First-principles data

Task: estimate the r²SCAN result for AuCrGeS4 [P2/m, monoclinic].
Answer: formation energy per atom -0.53 eV/atom

Task: estimate the r²SCAN result for B2CaPt3 [P6/mmm, hexagonal].
Answer: formation energy per atom -0.60 eV/atom

Q: What does r²SCAN give for FeH2Pd [P-4m2, tetragonal]?
A: The formation energy per atom is 0.06 eV/atom.

Q: What does r2SCAN+rVV10 give for As2O2S [P2_12_12, orthorhombic]?
A: The formation energy per atom is -0.86 eV/atom.

Task: estimate the r2SCAN+U result for Ca2CoO6Ta [R-3, rhombohedral].
Answer: formation energy per atom -2.85 eV/atom

Q: What does r²SCAN give for KHgSnF6 [P-1]?
A: The formation energy per atom is -2.54 eV/atom.

Q: What does r2SCAN+rVV10 give for Ba2Ir [Fm-3m, cubic]?
A: The formation energy per atom is -0.17 eV/atom.

Task: estimate the r²SCAN result for InRuTb2 [Fm-3m, cubic].
Answer: formation energy per atom -0.41 eV/atom